Calculated properties

compound, space group, case, functional, remark, result
Ti5ZnGa2, I4/mmm, -, PBEsol, -, electronic density of states near the Fermi level (within about 0.2 eV) 0.930 states/eV per atom; GH 63.01 GPa; modulus of elasticity (Hill average) 161.6 GPa; elastic stiffness constant C11 187.5 GPa; elastic stiffness constant C12 83.33 GPa; elastic stiffness constant C13 100.9 GPa
TaMnNi5Rh, Pmmm, -, r²SCAN, -, E_form -0.30 eV per atom
BaPdAg2In4, R-3m, -, optPBE-vdW, doubtful, electronic density of states near the Fermi level (within about 0.2 eV) 0.409 states/eV per atom
double perovskite caesium sodium bismuth chloride, -, "oxygen substituting for chlorine, 1 in 18", LDA, -, substitutional energy 2.04 eV
MgY2(1 1 0) slab, P4/mmm, 7.8 Å film, PBEsol, -, E_vac − EF 3.28 eV
BaAgGa3, I4mm, -, r²SCAN, -, volume 23.0 A^3/atom
Fr5AuBr4, Fmmm, "S substituting for Br (site 2 of 2), 1 in 12", PBEsol, doubtful: it relaxed to a cell whose proportions differ from the given one's by over 8%, substitutional energy 3.14 eV
tetragonal AIS, -, "vanadium substituting for indium, 1 in 10", PBEsol, -, theoretical E_LUMO − E_HOMO 0.000 eV
AgBiOSe, P4/nmm, "(101) surface, 7.3 Å film", HSEsol+SOC, -, conduction band minimum below the vacuum level 4.51 eV
Hf2TiPt2NiAl3, Amm2, -, WC, doubtful: it includes the strain energy of another functional's geometry, formation energy referenced to the P-62m phases of Hf3Pt2NiAl3 and Ti3Pt2NiAl3 10.66 meV/atom
HfAgZn14, Amm2, "neutral zinc vacancy defect (next to 12 Zn), 32-atom cell, from the pure elements", SevenNet-0 (machine-learned potential), -, defect formation energy 0.42 eV
half-Heusler TiIrAs, F-43m, -, HISS+SOC, -, effective mass of electrons 0.29 mₑ
HfCu2(1 1 0) slab, I4/mmm, 4.6 Å film, LDA, -, electronic density of states near the Fermi level (within about 0.2 eV) 0.526 states/eV per atom
V4Mo, -, "(0001)-cut slab, about 9 Å thick ({111} on the underlying cubic axes), with Ta for the outermost V", vdW-DF3-opt1, -, E_vac − EF 3.61 eV
CuAl3, R-3m, "mercury substituting for aluminum (site 1 of 4), 1 in 24", r²SCAN+SOC, doubtful: it includes the strain energy of another functional's geometry, substitutional energy 0.69 eV
Sn2CdS3, I4/mmm, -, OFR2, -, electronic density of states near the Fermi level (within about 0.4 eV) 0.072 states/eV per atom